First-principles data

When the reaction [C2H3O2]* + Ru(chd)(CO)3 → [C2H3O2]Ru(chd)(CO)2* + CO (Ru(chd)(CO)3 = tricarbonyl(1,3-cyclohexadiene)ruthenium) at a full inhibitor layer of acetic acid (bound by AcOH → C2H3O2* + ½ H2; 5.6 per nm²), less one molecule per cell, on bare TiN(100) surface (supercell area 1.78 nm², p_gas = 10 Pa) is calculated with transition-state theory on rev-vdW-DF2//r²SCAN+rVV10 (remark: not checked against measurements; from a constrained structure, not a true saddle; its electronic state is in doubt; the final products' energy is unknown; with estimated vibrations), the log10 of the net turnover frequency in s⁻¹ at 150 °C, neglecting competing reactions is -31.7, the log10 of the net turnover frequency in s⁻¹ at 250 °C, neglecting competing reactions is -26.2 and the log10 of the net turnover frequency in s⁻¹ at 350 °C, neglecting competing reactions is -22.4. We ran rev-vdW-DF2 on r²SCAN+rVV10 geometries on one rhenium atom on an unsupported, defect-free monolayer of 1H-WS2 (remark: not checked against measurements; assumes that the spin changes freely; a lower state that displaces an atom of the sheet isn't counted) and found that its cross-layer diffusion barrier from the global-minimum site is 2.48 eV. When dissociative electron capture by gaseous CF3SH to give CF2SH + F⁻ (parent molecule: trifluoromethanethiol) is calculated with ωB97M-V//ωB97X-D3(BJ) (remark: not checked against measurements), the 0 K thermochemical threshold energy is 1.89 eV. When gaseous TiBr is calculated with ωB97M-V//PBE0-D3(BJ), the energy of the BS doublet above the quartet is 31.4 kJ/mol. We ran r²SCAN+rVV10//rev-vdW-DF2 on the reaction Ru(cymene)(tmm)(g) + 28 O3(g) → Ru(s) + 14 CO2(g) + 10 H2(g) + 28 O2(g) (cymene: p-cymene, tmm: trimethylenemethane) (remark: this method missed its lab check, putting depositions too far uphill) and found that its reaction energy (electronic) is -103.62 eV, its Gibbs reaction energy at 200 °C, all gases at 1 bar each is -119.78 eV, its Gibbs reaction energy at 300 °C, all gases at 1 bar each is -122.87 eV and its Gibbs reaction energy at 400 °C, all gases at 1 bar each is -125.94 eV. We ran r²SCAN+rVV10 on a free-standing HfO2 slab (parent phase: tetragonal P42/nmc, orientation: (101), cation layers: 6) (indices referred to a 3.6 × 3.6 × 5.2 Å cell, clean surfaces, 2 Y substituting for Hf and 1 O vacancy per 45 Å² surface cell, dopants in the second cation layer from the surface) (remark: not checked against measurements; the doped film is only metastable) and found that its ECN_av(Y) is 7.6, its mean Y bond distance is 2.318 Å, its mean Y Bader charge is 2.26 e, its Y–Y nearest-neighbour separation is 3.59 Å, its closest Y-to-O-vacancy distance is 4.02 Å and its mean change in the vectors of bonds distant from the dopant sites is 0.03 Å. When the reaction O-H* + Si(nPr)Cl3 → O-Si(nPr)Cl2* + HCl (first ligand exchange) on SiO2(101) surface (α-cristobalite) bearing 4.9 OH/nm² as single silanols (lateral cell area of 1.63 nm²) is calculated with r²SCAN+rVV10, the zero-point energy correction to the activation energy from the adsorbed state is 0.02 eV, the ZPE correction to the apparent activation barrier, measured from the separated reactants is 0.04 eV, the ΔZPE_ads before reaction is 0.01 eV and the ZPE contribution to the overall reaction energy, with reactants and products both at infinite separation is -0.10 eV. When a Zn atom (bonded to 4 O; 3.67 Å from the defect) at an O vacancy (charge +2; the missing O was bonded to 2 In and 1 Zn; nearest metals In at 2.2 Å, In at 2.4 Å, Zn at 2.6 Å, Zn at 3.7 Å and Zn at 3.7 Å) in low-density amorphous InGaZnO4 (5.53 g/cm³) is calculated with r²SCAN (remark: such values missed their lab check; a learned potential made the glass), the ⁶⁷Zn quadrupolar coupling constant C_Q is -21.1 MHz and the quadrupolar asymmetry is 0.64. We ran B3LYP-D4/C-PCM on the second intermediate in the aqueous cleavage of the Si-O bond of SiF3-OSiF3 (a cluster model of SiO2) by HF (3 further explicit waters, etchant at 1 mol/L, associative path; at this point: adduct) and found that its Si–O distance to the leaving group is 1.743 Å. When a single Cu adatom on Mo(110) under 1.5% of biaxial tension is calculated with PBEsol (remark: the same calculation in r2SCAN+rVV10 missed its lab check on metal adatoms), the adsorption energy referenced to the isolated gas-phase atom (negative if bound) is -3.742 eV. When an unsupported (011) nanosheet comprising 8 cationic layers of orthorhombic Pca21-Hf0.5Zr0.5O2 (Ps along c, interleaved Hf and Zr atomic layers, double-sided HCl adsorption, 3 per side per 37 Å² cell) is calculated with r²SCAN+rVV10 (remark: not checked against measurements; includes the effect of the field from its faces' net charge; it may have no barrier to the lower form; only metastable), the slab energy in excess of the bulk crystal and free HCl at 0 K, divided by the total area of both surfaces is 0.112 J m-2, the excess energy over the bulk monoclinic (P21/c) polymorph and free HCl molecules at 0 K is 71.3 meV per cation and the energy relative to the most stable structure found for this film is 67 meV per cation. When (1,3-cyclohexadiene)(p-cymene)ruthenium adsorbed on OH/NH-covered β-Si3N4(0001), with 6.0 OH nm⁻² and 6.0 NH nm⁻² (slab cell with a surface area of 1.50 nm²) is calculated with r²SCAN+rVV10 (remark: the slab has a lower form), the minimum interatomic distance between Ru of the adsorbed molecule and H of the substrate surface is 2.68 Å and the q_Bader of the adsorbed molecule is 0.07 e. We ran RPBE + defect scattering theory on tungsten on the zirconium site (WZr) in tetragonal zirconium trialuminide (I4/mmm, tetragonal) (D0_23 structure) (remark: not checked against measurements) and found that its Tr(Δρ0)/(3c) (c → 0) is 15.4 μΩ cm per at.%. When gaseous Si(iPr)F3⁻ (doublet, anion of: trifluoro(isopropyl)silane) is calculated with ωB97X-D3(BJ) (remark: the ion is at best metastable), the net atomic charge of silicon in the Hirshfeld scheme is 0.18 e, the Hirshfeld partial charge of the i-Pr group is -0.29 e, the least positive Hirshfeld charge at a single F center is -0.30 e, the most positive stockholder (Hirshfeld) charge of any F atom is -0.28 e, the Si Hirshfeld spin population is 0.68 and the Hirshfeld spin population on the isopropyl ligand is 0.09. We ran HSE06 on r²SCAN geometries on a Ga atom (neighbours O at 1.84, 1.85, 1.86 and 1.89 Å; nearest metal Zn at 3.18 Å; 4.83 Å from the defect) at an O vacancy (charge +1; the missing O was bonded to 1 Ga and 3 Zn; nearest metals Ga at 1.8 Å, Zn at 2.1 Å, Zn at 2.7 Å, Ga at 2.8 Å and Zn at 3.1 Å) in amorphous Ga-Zn oxide (Ga:Zn = 1:1) (remark: not checked against measurements; a learned potential made the glass; this method's Ga and In couplings were 30 to 70% too small in two measured radicals; the isotropic part lacks core polarization; this form is never the stable one in HSE06) and found that its Ga-69 isotropic HFCC is 81.2 MHz, its smallest-magnitude principal value of the ⁶⁹Ga hyperfine tensor is 77.2 MHz, its gallium-69 principal hyperfine parameter A of intermediate magnitude is 77.7 MHz and its largest-magnitude principal value of the ⁶⁹Ga hyperfine tensor is 88.7 MHz. We ran HSE06 on r²SCAN+rVV10 geometries on a vacuum-separated ZrO2 (111) slab containing 4 cation layers and constructed from the monoclinic structure (space group P21/c) (uncovered surfaces) (remark: not checked against measurements; the k-mesh can miss a band edge) and found that its electron affinity measured from the bulk EC to the mean of the two surface vacuum levels is 2.70 eV. When the SiH2F2* → SiH2F* + F* step on the Ni-terminated δ-Ni2Si(100) slab (axes b < a < c) is calculated with harmonic transition-state theory on RPBE//rev-vdW-DF2 (remark: it probably has a faster way to split), the log10 of the forward rate constant in s⁻¹ at 200 °C is 0.8, the log10 of the forward rate constant in s⁻¹ at 300 °C is 2.8, the log10 of the forward rate constant in s⁻¹ at 400 °C is 4.2, the log10 of the site-normalized backward rate constant in s⁻¹ at unit coverages, 300 °C is 7.1 and the log10 of the reactive sticking coefficient at 300 °C is -4.0. We ran PBEsol on wurtzite GaN with Y on 16.7% of the cation sites ((0001) film at +1% biaxial strain, one quasi-random Ga40Y8N48 cell, uniform polarization reversal through the layered hexagonal structure) and found that its Ps = ΔP/2 along the c axis is 115.8 μC cm⁻². When surface decomposition of CH2CHCHCH2* to CH2CHCHCH* + H* on the Al termination of θ-CuAl2(001) is calculated with harmonic transition-state theory on RPBE//rev-vdW-DF2, the log10 of the forward rate constant in s⁻¹ at 200 °C is -4.2, the log10 of the forward rate constant in s⁻¹ at 300 °C is -1.1, the log10 of the forward rate constant in s⁻¹ at 400 °C is 1.1, the log10 of the site-normalized backward rate constant in s⁻¹ at unit coverages, 300 °C is 1.2 and the log10 of the reactive sticking coefficient at 300 °C is -12.1. When gaseous SiH2FBr (name: bromofluorosilane) is calculated with r²SCAN-D4//ωB97X-D3(BJ) (remark: not checked against measurements), the EA_ad is 0.28 eV and the anion vertical detachment energy is 2.45 eV. When AlH(CH3)2F(ads) → AlH(CH3)2(ads) + F(ads) on Al-terminated RuAl(100) is calculated with optB88-vdW//rev-vdW-DF2 (remark: this method puts whole depositions too far uphill), the ΔE of reaction with adsorbates at infinite separation is 0.25 eV. When a C atom (in C2H6Ga; bonded to 3 H and Ga; one of 2 alike) of the adsorbed product of the step GaMe3 → GaMe2* + Me* on clean Ir(111) surface (at a coverage of 0.98/nm²) is calculated with r²SCAN ΔSCF on r²SCAN+rVV10 geometries (remark: its lab check passed, but had no case like this; the product may have lower forms), the C 1s core-electron binding energy (CEBE) from EF on a scale anchored to one measured line is 282.64 eV. When gaseous GaCl2(OCH2CF3)⁺ (doublet, cation of: dichloro(2,2,2-trifluoroethoxo)gallium) is calculated with ωB97X-D3(BJ), the central atom–ligand distance d(Ga–Cl) is 2.061 Å, the Ga–O distance is 2.056 Å, the θ(Cl–Ga–Cl) is 147 degrees, the smallest Cl–Ga–O bond angle is 103 degrees and the largest ∠Cl–Ga–O is 105 degrees. When the gas-phase reaction Ge2H6 → GeH2 + GeH4 is calculated with PBE0-D3(BJ) (remark: not checked against measurements), the enthalpy change of the reaction at 298 K is 189.2 kJ/mol and the reaction entropy at 298 K and 1 bar is 139 J/(mol K). When Cl2 adsorbed on the clean NiSi(010) surface, indexed in the Pnma setting with b shortest (coverage 0.89 per nm², reacted: split into 2 × Cl (on Si), 1 Cl-Cl bond opened) is calculated with r²SCAN+rVV10 (remark: the thin slab distorts; the surface is metastable, as it has a lower form), the length of the shortest adsorbate-to-surface Cl-Si bond is 2.09 Å. We ran r²SCAN on a tungsten interstitial (W_i) in 4H-silicon carbide (total magnetization (μB): 1 for q = +3, 0 for q = +2) (remark: such values missed their lab check) and found that its emission linewidth at 0 K for electron capture by the +3 charge state is 0.33 eV. We ran PBEsol on wurtzite-type AlN with magnesium substituted on 4.17% and vanadium on 2.08% of the cation sites (σ = 0, single SQS configuration, Al45Mg2VN48) and found that its ε⊥^S (static, E ⊥ c) is 8.72 and its low-frequency dielectric constant for E ∥ c, clamped cell is 10.54. When nickel diffusing by the vacancy mechanism in cubic tantalum carbide (Fm-3m, cubic) (replacing carbon, paired with a vacancy on the C sublattice, rich limits from elemental solids or vacancy formation energy falling to zero, secondary compounds ignored) is calculated with RPBE on r²SCAN geometries (remark: the same calculation in r2SCAN missed its lab check; diffusion in real samples may be far faster), the Ea for diffusion, equilibrium cv, Ta-rich is 2.46 eV and the Ea for diffusion, equilibrium cv, C-rich is 2.87 eV. When gaseous Ru(CO)3(PH3) (name: tricarbonyl(phosphine)ruthenium) is calculated with ωB97M-V//ωB97X-D3(BJ), the Ru(4d) character of the attached electron's orbital at the anion's equilibrium geometry is 36 %, the C(2p) character of the attached electron's orbital at the anion's equilibrium geometry is 23 %, the C(2s) character of the attached electron's orbital at the anion's equilibrium geometry is 11 %, the O(2p) character of the attached electron's orbital at the anion's equilibrium geometry is 10 %, the H(1s) character of the attached electron's orbital at the anion's equilibrium geometry is 4 % and the proportion of the added electron's orbital lying outside the occupied shells of the free atoms at the optimized anion geometry is 9 %. We ran HSE06 on hydrogen interstitial near the interface of nitrided SiO2 on polar 4H-SiC surfaces (1.5 Å into the amorphous SiO2 from interface 1, the Si face, (0001), of 4H-SiC against nitrided SiO2, bonded to 1 C at charge +2, bonded to 1 C at charge -1) (remark: one site in one model; includes a wider rearrangement of the stack; this method missed its lab check) and found that its E_opt(0 → -1) above EV of 4H-SiC is 3.33 eV, its lattice relaxation energy following the vertical 0 → -1 transition is 0.55 eV, its E_opt(-1 → 0) above EV of 4H-SiC is 2.03 eV, its lattice relaxation energy following the vertical -1 → 0 transition is 0.75 eV and its mass-weighted distortion ΔQ (0/-1) is 1.6 amu^½ Å. We ran ωB97M-V/SMD//B3LYP-D4 on the third transition state in the aqueous oxidation of the Si-Ge bond of SiH2(OH)-GeH3 (a cluster model of SiGe) by H2O2 (3 further explicit waters, etchant at 1 mol/L, multistep oxidation; at this point: Ge-O forms, Si-Ge breaks, O-O breaks and H transfer) and found that its Wiberg bond order between the central Si and the leaving Ge is 0.69, its IAO partial charge of the central Si is 1.02 e and its leaving-germanium IAO charge is 0.14 e. We ran r²SCAN on HSE06 geometries on Co on Zn's site in wurtzite ZnO (P63mc) (charge +1, spin 2, about Cs symmetry, nucleus: Zn with 4 O at 1.96 to 2.02 Å, 3.24 Å from the atom with the most spin) and found that its ⁶⁷Zn electric quadrupole coupling e²qQ/h is 11.0 MHz and its atomic spin population (Voronoi partitioning) is 0.009 electrons.